Calculated properties

monoclinic C6H16I2N2Pt in No. 15 by r2SCAN+rVV10 => formation energy per atom -0.2 eV/atom
C6H14Mn2N2O10P2 in P21/c by r2SCAN+rVV10 => formation energy per atom -1.0 eV/atom
triclinic Li2Ca4Si4O13 in No. 2 by r2SCAN => formation energy per atom -3.1 eV/atom
TlRuV2O8 in C2/m by r2SCAN => formation energy per atom -1.9 eV/atom